The point defect V_W^0 (site 1 of 2) in WSiC2 [P3m1] (under -0.5% of biaxial strain in the (0001) plane (on the ordered crystal's own axes), 32-atom cell) was studied in DFT (PBEsol), where its density of states within about 0.4 eV of the Fermi level equals 0.358 states/eV per atom. The point defect O_N (next to 4 Ta and 2 W) in tantalum vanadium tungsten nitride (Ta3VW2N6) [Pmm2] (16.7% O) was studied in PBEsol+U, where its density of states within about 0.4 eV of the Fermi level equals 0.468 states/eV per atom. The point defect V_S^0 (site 2 of 4) in molybdenum rhenium sulfide (Mo3ReS8) [Pmm2] (24-atom cell) was studied in DFT (PBE), where its density of states within about 0.4 eV of the Fermi level equals 0.193 states/eV per atom. The point defect V_P^0 in ZnGePAs [R3m] (28-atom cell) was studied in DFT-LDA, where its density of states within about 0.4 eV of the Fermi level equals 0.270 states/eV per atom. Within RPBE, beta-brass (CuZn) [Pm-3m] is found to have a density of states within about 0.4 eV of the Fermi level of 0.256 states/eV per atom. Within MS2, ZrTa2C3 [C2/m] is found to have a density of states within about 0.4 eV of the Fermi level of 0.280 states/eV per atom. Within DFT (PBEsol), MnB2 (manganese diboride) [P6/mmm] is found to have a density of states within about 0.4 eV of the Fermi level of 0.268 states/eV per atom and a largest spin moment on one atom of 2.182 μB. Experimentally, MnB2 (P6/mmm) has an ordered moment of 2.6 μB (for Mn, 77 K). hexagonal GST-124 [R-3m] was studied in r2SCAN meta-GGA, where its density of states within about 0.4 eV of the Fermi level equals 0.441 states/eV per atom. Within DFT (PBE), the point defect V_Ni^0 (site 2 of 2) in cobalt nickel silicide (CoNi3Si8) [Pmmm] (24-atom cell) is found to have a density of states within about 0.4 eV of the Fermi level of 0.252 states/eV per atom. Within r2SCAN+D3(BJ), tantalum iridium oxide (TaIrO4) [Pmn2_1] is found to have a density of states within about 0.4 eV of the Fermi level of 0.298 states/eV per atom. SrBaRhO4 [I4mm] was studied in DFT (PBE), where its density of states within about 0.4 eV of the Fermi level equals 0.500 states/eV per atom. The point defect W_Mo (site 1 of 2) in MoN (molybdenum mononitride) [P6_3/mmc] (25% W) was studied in DFT (PBEsol), where its density of states within about 0.4 eV of the Fermi level equals 0.382 states/eV per atom. The point defect V_Ga^0 in CaGa2 intermetallic [P6_3/mmc] (24-atom cell) was studied in PBE+D3(BJ), where its density of states within about 0.4 eV of the Fermi level equals 0.305 states/eV per atom. LaY3Al8 intermetallic [P-4m2] was studied in DFT (PBEsol), where its density of states within about 0.4 eV of the Fermi level equals 0.534 states/eV per atom. Within DFT (PBEsol), the point defect Nb_W in body-centered cubic wolfram (3.12% Nb) is found to have a density of states within about 0.4 eV of the Fermi level of 0.452 states/eV per atom. cobalt nickel silicide (Co3NiSi8) [Pm-3m] was studied in DFT (PBEsol) (remark: doubtful), where its density of states within about 0.4 eV of the Fermi level equals 0.302 states/eV per atom.